Calculated properties

- Al2PAs (Pmc21, no. 26): DFT-PBEsol atomic volume 22 Å3/atom
- iron monoboride, (001)-oriented film, ≈7 Å thick, B → Al substitution at the outermost B sites: RPBE work function 3.9 eV